First-principles data

Formula; Space group; Functional; Remark; E_f [eV per atom]
tetragonal In2Cu2AuPdZr2; P-4m2; OFR2; -; -0.46
BaZnGe3; I4mm; DFT-LDA; -; -0.38
RbSnAs; P3m1; PET-OMat-S+D3(BJ) (machine-learned potential); -; -0.38
rhombohedral MgHgCd2S4; R3m; PET-OMat-S (machine-learned potential); -; -0.70
trigonal SnPtS2Te2; P3m1; r²SCAN+D3(BJ); -; -0.46
rhombohedral AlMg3ScO6; R3m; DFT (PBEsol); -; -2.98
hexagonal RuTiAs; P-62m; WC; doubtful: it includes the strain energy of another functional's geometry; -0.73
trigonal WTiSe2Te2; P3m1; rVV10; -; -0.46
MgZn3S3Te; P3m1; DFT (PBEsol); -; -0.81
monoclinic WNb3S8; C2/m; r2SCAN meta-GGA; doubtful: it includes the strain energy of another functional's geometry; -1.04
monoclinic SnSrS2; Cm; vdW-DF; -; -1.61
hexagonal Ti2NAs; P6_3/mmc; HSE06 hybrid DFT; -; -1.40
rhombohedral HgMg3Se4; R-3m; r2SCAN meta-GGA; -; -1.08
tetragonal AuLaCa2Ba; P4/mmm; DFT (PBEsol); -; -0.26
MgTaN2; I41/amd; TM; -; -1.19
rhombohedral AuKCl2; R-3m; PBEsol+D3(BJ); doubtful: it relaxed to a cell whose proportions differ from the given one's by over 8%; -1.05